First-principles data

When NaAgLiRhH6 in F-43m is calculated with DFT-LDA, the enthalpy of formation is -0.31 eV atom⁻¹. When TiAg in Pmma (+1.2% biaxial strain in the (010) plane) is calculated with LAK, the magnetic moment is 0.68 Bohr magnetons per atom.